## ThPd$_3$ (Pm$\bar{3}$m, cubic), temperature: 300
DFT-r2SCAN results
remark: without scattering by electrons; metallic, and in good metals electrons carry most of the heat; the lattice part leaves out scattering by electrons, so may be too high
r2SCAN-BTE phonon thermal conductivity at 300 K, maximised over all directions: 4.61 W/m·K
isotope-pure κ$_{ph}$ at T = 300 K, averaged over directions (BTE, r2SCAN): 4.78 W/m·K
κ$_{lat}$ along the a axis at 300 K from the phonon Boltzmann equation in r2SCAN: 4.61 W/m·K
BTE-calculated b-direction phonon thermal conductivity κ$_{ph}$ at 300 K in r2SCAN: 4.61 W/m·K
c-axis phonon thermal conductivity κ$_{ph}$ at T = 300 K (Boltzmann transport equation, r²SCAN meta-GGA): 4.61 W/m·K